First-principles data

vacuum-separated HfO₂ (101) slab containing 6 cation planes and constructed from the tetragonal structure (space group P42/nmc), indexed on a 3.6 × 3.6 × 5.2 Å cell, bare, doped with 2 La for Hf and 1 O vacancy per 45 Å² cell, dopants in the outermost cation layer / r²SCAN+rVV10 (remark: not checked against measurements; the doped film is only metastable) / E_sol (from h-La₂O₃, releasing m-HfO₂) -1.115 eV per La / doping-induced change in the vacuum level difference (dopant-side surface minus opposite surface) -0.52 eV
vacuum-separated Hf₀.₅Zr₀.₅O₂ (101) slab containing 6 cation planes and constructed from the tetragonal structure (space group P42/nmc), indexed on a 3.6 × 3.6 × 5.2 Å cell, Hf and Zr in alternate planes, bare, doped with 2 La for Hf and 1 O vacancy per 45 Å² cell, dopants in the middle layers / PBEsol on r²SCAN+rVV10 geometries (remark: not checked against measurements; includes the doped film's leaving its phase) / E_sol (from h-La₂O₃, releasing m-HfO₂) -0.439 eV per La / magnitude of the doping-induced change in the vacuum-level step 0.42 eV